compound  space group  system  method  remark  result
monoclinic HfO2  P21/c  S on O's site next to Ta on Hf's site, charge 0, spin 1/2, on the O site with 3 Hf at a mean 2.08 Å, about C1 symmetry, nucleus: Hf with 7 O at 2.04 to 2.23 Å, 3.49 Å from the atom with the most spin  PBEsol on HSE06 geometries  -  integrated spin magnetization in the atom's Voronoi volume 0.010 electrons
Ge  -  nitrogen–indium complex (NGe–InGe), at the measured lattice, charge -1, spin 1/2, about C3v symmetry, nucleus: Ge with 4 Ge at 2.44 to 2.50 Å, 2.5 Å from the atom with the most spin, mean of 6 alike  hybrid DFT (HSE06)  the cell is far too small for this state; sensitive to the k-mesh  integrated spin magnetization in the atom's Voronoi volume 0.022 electrons; site-projected net spin of s character (PAW sphere) 0.004 electrons; PAW-sphere p spin population of the atom 0.004 electrons; d contribution to the site's PAW-sphere spin magnetisation 0.001 electrons
rutile (TiO2)  -  iridium dopant on a titanium site (IrTi), charge +2, spin 3/2, about D2h symmetry, nucleus: O with 3 Ti at 1.93 to 2.00 Å, 4.56 Å from the atom with the most spin, mean of 8 alike  r2SCAN on HSE06 geometries  -  integrated spin magnetization in the atom's Voronoi volume 0.006 electrons
zircon-type ZrSiO4  -  oxygen divacancy (VO–VO), charge +1, spin 1/2, about C2v symmetry, nucleus: Zr with 6 O at 2.11 to 2.23 Å, 2.95 Å from the atom with the most spin  hybrid DFT (HSE06)  -  integrated spin magnetization in the atom's Voronoi volume 0.148 electrons; site-projected net spin of s character (PAW sphere) 0.005 electrons; d contribution to the site's PAW-sphere spin magnetisation 0.087 electrons; f-projected spin magnetization within the atom's PAW sphere 0.001 electrons
zinc-blende GaAs  F-43m  Se on As's site next to a vacancy of Ga, charge 0, spin 1, about Cs symmetry, nucleus: Se with 3 Ga at 2.47 to 2.48 Å, part of the defect, 3.89 Å from the atom with the most spin  hybrid DFT (HSE06)  the ground state is unsure  integrated spin magnetization in the atom's Voronoi volume 0.015 electrons; PAW-sphere p spin population of the atom 0.008 electrons; d contribution to the site's PAW-sphere spin magnetisation 0.001 electrons
α-quartz GeO2  P3_121, no. 152  yttrium dopant on a germanium site (YGe), charge 0, spin 1/2, about C1 symmetry, nucleus: Y with 6 O at 2.04 to 3.05 Å, part of the defect, 2.48 Å from the atom with the most spin  DD-PBE0 on HSE06 geometries  a lower, rearranged state exists  integrated spin magnetization in the atom's Voronoi volume -0.006 electrons
C  Fd-3m, no. 227  substitutional osmium (OsC), charge -1, spin 1/2, about C3v symmetry, nucleus: C with 4 C at 1.54 to 1.56 Å, 3.08 Å from the atom with the most spin, mean of 3 alike  r2SCAN on HSE06 geometries  -  integrated spin magnetization in the atom's Voronoi volume 0.005 electrons
MgO  -  vacancy–sodium complex (VO–NaMg), charge 0, spin 1/2, about C4v symmetry, nucleus: O with 6 Mg at 2.09 to 2.13 Å, 2.09 Å from the atom with the most spin, mean of 4 alike  r2SCAN on HSE06 geometries  -  integrated spin magnetization in the atom's Voronoi volume 0.023 electrons